DFT results

When the reaction MoH2Cp2* + H* → MoHCp2* + H2* on Mo(110) is calculated with optB88-vdW//rev-vdW-DF2 (remark: the same calculation in rev-vdW-DF2 missed its lab check; only an estimate, as no saddle converged), the Ea relative to separately adsorbed reactants is 1.50 eV.

We ran RPBE//rev-vdW-DF2 on the reaction Ru(C2H5)Cp(CO)2* + H* → RuCp(CO)2* + C2H6* on Ru(0001) precovered with 7.5 H per nm² (1.59 nm² cell) (remark: the path may rise further; only an estimate, as no saddle converged) and found that its Ea relative to separately adsorbed reactants is 1.05 eV.